formula; symmetry; functional; computed band gap E_g [eV]
InYI6; C2, #5; hybrid DFT (HSE06); 2.40
PuPb2TlCl8; Pmmm, #47; hybrid DFT (HSE06); 3.16